First-principles data

Formula & Space group & Case & observed & Method & Remark & Result \\
\hline
neighbouring pair of S vacancies in one S sublayer of free-standing monolayer 1T-ZrS$_{2}$ & - & - & - & rev-vdW-DF2 & a shallow level, mostly set by the cell's size; depends on the cell's size; an unsure charge correction; such values missed their lab check & transition level ε(2+/+) measured from the VBM 0.62 eV; transition level ε(2+/+) measured down from the CBM 0.52 eV; ε(+2/+1) vs. vacuum -5.97 eV \\
silicon & - & Vac$_{Si}$–Bi$_{Si}$ pair, spin-polarized, total moment 1 μB at charge state 0 and 2 μB at charge state -1 & - & HISS & the spin is unsure; may be a broken-symmetry spin state; this method missed its lab check & transition level ε(0/-) measured from the VBM 1.08 eV; transition level ε(0/-) measured down from the CBM 0.34 eV \\
3C-SiC & F-43m & Re on Si's site & - & DD-RSH-CAM & spin-orbit coupling matters here, and is left out; less sure for a partly filled d or f shell & transition level ε(2+/+) measured from the VBM 0.34 eV; transition level ε(2+/+) measured down from the CBM 2.10 eV; transition level ε(+/0) measured from the VBM 2.23 eV; transition level ε(+/0) measured down from the CBM 0.22 eV \\
substrate-free 1L 2H-WSe$_{2}$ containing an intralayer Mo interstitial & - & - & - & dielectric-dependent range-separated hybrid r2SCAN & the same atoms are lower as another defect; such values missed their lab check & transition level ε(+/0) measured from the VBM 0.83 eV; transition level ε(+/0) measured down from the CBM 1.75 eV; ε(+1/0) vs. vacuum -4.94 eV; transition level ε(0/-) measured from the VBM 2.11 eV; transition level ε(0/-) measured down from the CBM 0.47 eV; ε(0/-1) vs. vacuum -3.66 eV \\
alpha-GeTe & R3m & Cu on Ge's site & - & HSE06 + a hydrogenic model with r2SCAN's band mass & spin-orbit coupling matters here, and is left out; less sure for a partly filled d or f shell; this method missed its lab check & transition level ε(0/-) measured from the VBM 0.00 eV; transition level ε(0/-) measured down from the CBM 0.73 eV \\
YAl$_{3}$N$_{4}$ & Cm & W$_{Y}$ defect, alloy with an ordered atomic arrangement & - & G0W0@r2SCAN + r2SCAN relaxation energies & spin-orbit coupling matters here, and is left out; less sure for a partly filled d or f shell; an unsure finite-size correction; the host's gap may be too narrow; not converged with the cell's size; not checked against measurements & transition level ε(3+/2+) measured from the VBM 1.64 eV \\
rhombohedral antimony tritelluride & - & C$_{i}$ defect & - & DD-RSH-CAM + a hydrogenic model with r2SCAN's band mass & an unsure finite-size correction; a lower state may be missing; spin-orbit coupling matters here, and is left out; this method missed its lab check & transition level ε(0/-) measured from the VBM 0.00 eV; transition level ε(0/-) measured down from the CBM 0.28 eV; transition level ε(-/2-) measured from the VBM 0.00 eV; transition level ε(-/2-) measured down from the CBM 0.28 eV \\
Sr atom dissolved interstitially in amorphous SiO$_{2}$ & - & mean over the most stable site of each cell & - & r2SCAN+rVV10 on r2SCAN geometries & not checked against measurements; a learned potential made the glass & transition level ε(2+/0) measured from the VBM 4.08 eV \\
InAl7N8 & Cm & Bi on Al's site, an ordered alloy, on the 2a site with 4 N neighbours at a mean 1.91 Å & - & DD-RSH-CAM & spin-orbit coupling matters here, and is left out & transition level ε(2+/+) measured from the VBM 2.18 eV; transition level ε(2+/+) measured down from the CBM 3.05 eV; transition level ε(+/0) measured from the VBM 2.87 eV; transition level ε(+/0) measured down from the CBM 2.36 eV \\
ZnTe & - & B-for-Zn substitution & - & DD-RSH-CAM & spin-orbit coupling matters here, and is left out; this method missed its lab check & transition level ε(+/-) measured from the VBM 2.03 eV; transition level ε(+/-) measured down from the CBM 0.78 eV \\
aluminum nitride & - & Re$_{Al}$ defect & - & r2SCAN with HSE06 band edges & spin-orbit coupling matters here, and is left out; less sure for a partly filled d or f shell; the host's gap may be too narrow & transition level ε(2+/+) measured from the VBM 2.47 eV; transition level ε(2+/+) measured down from the CBM 3.13 eV; transition level ε(+/0) measured from the VBM 3.30 eV; transition level ε(+/0) measured down from the CBM 2.30 eV; transition level ε(0/-) measured from the VBM 4.45 eV; transition level ε(0/-) measured down from the CBM 1.15 eV \\
monoclinic hafnium dioxide & P2$_{1}$/c & Ba$_{Hf}$ defect & - & DD-RSH-CAM & - & transition level ε(3+/+) measured from the VBM 1.56 eV; transition level ε(3+/+) measured down from the CBM 5.22 eV; transition level ε(-/2-) measured from the VBM 2.29 eV; transition level ε(-/2-) measured down from the CBM 4.49 eV \\
zircon-type hafnium orthosilicate & - & Ga$_{Si}$ defect & - & r2SCAN with HSE06 band edges & a charge may not be stable; the carriers may be the host's own; the host's gap may be too narrow; this method missed its lab check & transition level ε(-/3-) measured from the VBM 6.95 eV; transition level ε(-/3-) measured down from the CBM 0.29 eV \\
α-germanium monoselenide & - & Br$_{Se}$ defect & - & HSE06 & a charge may not be stable; this method missed its lab check & transition level ε(+/-) measured from the VBM 1.27 eV; transition level ε(+/-) measured down from the CBM 0.10 eV \\
O_N in free-standing monolayer h-BN & - & - & - & dielectric-dependent range-separated hybrid r2SCAN & the electrons may not be bound; such values missed their lab check & transition level ε(0/-) measured from the VBM 8.17 eV; ε(0/-1) vs. vacuum 0.32 eV \\
an extra Be atom in amorphous Si3N4 & - & mean over cells' lowest sites & - & DD-PBE0 on r2SCAN geometries & not checked against measurements; a learned potential made the glass; the guest binds to a flaw of the glass in some cells & transition level ε(2+/0) measured from the VBM 2.49 eV \\
vacancy of Sn beside a vacancy of S in free-standing monolayer 1T-SnS2 & - & - & - & dielectric-dependent range-separated hybrid r2SCAN & one charge is never the lowest in HSE06 (negative U); such values missed their lab check & transition level ε(0/-) measured from the VBM 3.00 eV; transition level ε(0/-) measured down from the CBM 0.58 eV; ε(0/-1) vs. vacuum -5.02 eV \\
Rh on W's site in free-standing monolayer 2H-WS2 & - & - & - & HSE06 & such values missed their lab check & transition level ε(2+/+) measured from the VBM -0.45 eV; transition level ε(2+/+) measured down from the CBM 2.81 eV; ε(+2/+1) vs. vacuum -6.56 eV; transition level ε(+/0) measured from the VBM 0.58 eV; transition level ε(+/0) measured down from the CBM 1.78 eV; ε(+1/0) vs. vacuum -5.54 eV \\
Ru adatom defect in free-standing monolayer MoSe$_{2}$ (2H phase) & - & - & - & HSE06 & the same atoms are lower as another defect; such values missed their lab check & transition level ε(+/0) measured from the VBM 0.83 eV; transition level ε(+/0) measured down from the CBM 1.15 eV; ε(+1/0) vs. vacuum -4.90 eV; transition level ε(0/-) measured from the VBM 1.81 eV; transition level ε(0/-) measured down from the CBM 0.17 eV; ε(0/-1) vs. vacuum -3.91 eV \\
2H-molybdenum(IV) sulfide & P6$_{3}$/mmc & Pt$_{Mo}$ defect & - & DD-RSH-CAM & spin-orbit coupling matters here, and is left out; less sure for a partly filled d or f shell; a charge may not be stable & transition level ε(+/0) measured from the VBM 0.04 eV; transition level ε(+/0) measured down from the CBM 1.43 eV; transition level ε(-/2-) measured from the VBM 1.37 eV; transition level ε(-/2-) measured down from the CBM 0.10 eV \\
one N atom replacing one O atom in amorphous In-Ga-Zn oxide (In:Ga:Zn atomic ratio 5:1:6) & - & threefold O site in the pristine host, with Ga at 1.82 Å, Zn at 1.85 Å and In at 2.06 Å & - & HSE06 & a learned potential made the glass; not checked against measurements, and a related check on crystals missed; one site in one model & transition level ε(+/-) measured from the VBM 1.52 eV \\
HfZrO4 & Pc & Cu on Hf's site, net spin 3 μB at charge +2 and 4 μB at charge +1, in a metastable form at charge +1 & - & r2SCAN & the same atoms are lower as another defect; one charge is never the lowest (negative U); one charge would lose its carrier to a band; this method missed its lab check & transition level ε(2+/+) measured from the VBM -0.19 eV; transition level ε(2+/+) measured down from the CBM 4.66 eV \\
alpha-quartz SiO2 & P3221 & P on O's site, net spin 0 μB at charge +5 and 1 μB at charge +4 & - & HISS & it has rearranged away from the named sites; an unsure charge correction; this method missed its lab check & transition level ε(5+/4+) measured from the VBM 1.92 eV; transition level ε(5+/4+) measured down from the CBM 7.05 eV \\
cubic Y2O3 & Ia-3 & interstitial As & - & HSE06 & a lower state may be missing; the host's gap may be too narrow; this method missed its lab check & transition level ε(3+/+) measured from the VBM 2.90 eV; transition level ε(3+/+) measured down from the CBM 2.76 eV; transition level ε(+/-) measured from the VBM 3.51 eV; transition level ε(+/-) measured down from the CBM 2.15 eV; transition level ε(-/3-) measured from the VBM 4.03 eV; transition level ε(-/3-) measured down from the CBM 1.62 eV \\
C_Se in free-standing monolayer 1T-ZrSe$_{2}$ & - & - & - & r2SCAN+rVV10 + SOC & depends on the cell's size; one charge is never the lowest in HSE06 (negative U); such values missed their lab check & transition level ε(0/-) measured from the VBM 0.15 eV; transition level ε(0/-) measured down from the CBM 0.54 eV; ε(0/-1) vs. vacuum -5.68 eV \\
corundum-type gallia & - & Fe$_{Ga}$ defect & Ga2O3 (β, C2/m): defect level below the conduction band = 0.8 eV (single crystal, for Fe, acceptor, Fe on Ga site, E2 electron trap, approximate) & r2SCAN with HSE06 band edges & less sure for a partly filled d or f shell; the host's gap may be too narrow; this method missed its lab check & transition level ε(0/-) measured from the VBM 4.19 eV; transition level ε(0/-) measured down from the CBM 0.45 eV \\
rhombohedral BaTiO3 & R3m & interstitial Cr & - & HSE06 & a lower state may be missing; less sure for a partly filled d or f shell; the host's gap is unsure; this method missed its lab check & transition level ε(5+/3+) measured from the VBM 0.69 eV; transition level ε(5+/3+) measured down from the CBM 3.60 eV; transition level ε(3+/2+) measured from the VBM 1.77 eV; transition level ε(3+/2+) measured down from the CBM 2.52 eV \\
wurtzite GaN & P63mc & F on N's site next to a vacancy of Ga, net spin 2 μB at charge +1 and 1 μB at charge 0 & - & DD-r2SCAN & the spin is unsure & transition level ε(+/0) measured from the VBM 1.40 eV; transition level ε(+/0) measured down from the CBM 2.29 eV \\
zinc(II) oxide & - & Vac$_{Zn}$–Si$_{Zn}$ pair, minimum-energy configuration at every charge state & - & HSEsol & not checked against measurements & transition level ε(+/0) measured from the VBM 0.45 eV; pressure coefficient of the (+1/0) transition level relative to the valence band maximum -15 meV/GPa; rate of change with pressure of E$_{C}$ − E$_{T}$ for the (+1/0) level 30 meV/GPa \\
CuAu-ordered Ga$_{0.5}$Al$_{0.5}$As & P$\bar{4}$m2 & W$_{Ga}$ defect, alloy with an ordered atomic arrangement & - & G0W0@r2SCAN + r2SCAN relaxation energies & spin-orbit coupling matters here, and is left out; less sure for a partly filled d or f shell; not converged with the cell's size; not checked against measurements & transition level ε(0/-) measured from the VBM 1.85 eV \\
paratellurite (tellurium dioxide) & - & F$_{i}$ defect & - & G0W0@r2SCAN + r2SCAN relaxation energies & a lower state may be missing; the host's gap may be too narrow; the carriers probably lie mostly on the host's atoms; not converged with the cell's size; not checked against measurements & transition level ε(+/-) measured from the VBM 1.48 eV \\
β-silicon nitride & P6$_{3}$/m & Ti$_{i}$ defect, spin-polarized, total moment 2 μB at charge state +2 and 3 μB at charge state +1 & - & DD-r2SCAN & - & transition level ε(2+/+) measured from the VBM 3.34 eV; transition level ε(2+/+) measured down from the CBM 3.61 eV \\